DD-RSH-CAM predicts that KPdO6Br [P312, #149] has a calculated band gap of 4.89 eV.

r2SCAN meta-GGA gives Li2SrPbSb2 [P-3m1] a calculated band gap of 0.84 eV.

evGW@r²SCAN gives ordered GaTe0.5S2.5 [P1, #1] a calculated band gap of 3.36 eV.

rev-vdW-DF2 gives BaZn2Sn [R-3m] a calculated band gap of 0.00 eV.

HSE06 hybrid DFT predicts that ordered Ta5Mo0.5W0.5 [C2/m, #12] ((001)-plane biaxial strain: -0.75%) has a calculated band gap of 0.00 eV.

N12-SX gives Sr2TeF2 [I4/mmm, #139] a calculated band gap of 2.95 eV.

optB88-vdW gives ordered Zr1.5Ti0.5PTe2 [Pm, #6] a calculated band gap of 0.00 eV.

BLYP predicts that ZrScSb [P4/nmm, #129] has a calculated band gap of 0.00 eV.

MN12-SX predicts that ordered Mg0.5Cd0.25Zn0.25Te [Pmm2, #25] ([010], [100] shear strain component = +1.12%) has a calculated band gap of 2.35 eV.

TPSS gives ordered Zr2CTe0.5Se0.5 [P-6m2, #187] a calculated band gap of 0.00 eV.

HSE06 hybrid DFT predicts that ordered WSi0.5Ge1.5 [C2, #5] (at the lattice parameters of Ti2SiGe3) has a calculated band gap of 0.00 eV.

r²SCAN+SOC gives LaGa6 [P4/mmm, #123] a calculated band gap of 0.00 eV.